Simulation summary

Fe<sub>2</sub>Co<sub>5</sub>Ir (space group I4/mmm) / r²SCAN / Fe-site V<sub>zz</sub> 1.08 ×10²¹ V/m² / asymmetry parameter η of the Fe EFG tensor 0.00
Sc<sub>2</sub>Rh<sub>4</sub>ZnAl (space group P4/mmm) / r²SCAN / Rh-site V<sub>zz</sub> -0.67 ×10²¹ V/m² / asymmetry parameter η of the Rh EFG tensor 0.59 / Zn-site V<sub>zz</sub> 0.22 ×10²¹ V/m² / asymmetry parameter η of the Zn EFG tensor 0.00 / magnitude of C<sub>Q</sub>(Zn) 0.650 MHz / frequency of the uppermost Zn NQR line 0.195 MHz
Ag<sub>7</sub>PaSe<sub>6</sub> (space group R3) / r²SCAN / Pa-site V<sub>zz</sub> 12.4 ×10²¹ V/m² / asymmetry parameter η of the Pa EFG tensor 0.00
VFe<sub>6</sub>Co (space group P4/mmm) / r²SCAN / V-site V<sub>zz</sub> 0.26 ×10²¹ V/m² / asymmetry parameter η of the V EFG tensor 0.00 / magnitude of C<sub>Q</sub>(V) 0.324 MHz / frequency of the uppermost V NQR line 0.069 MHz / Co-site V<sub>zz</sub> -0.42 ×10²¹ V/m² / asymmetry parameter η of the Co EFG tensor 0.00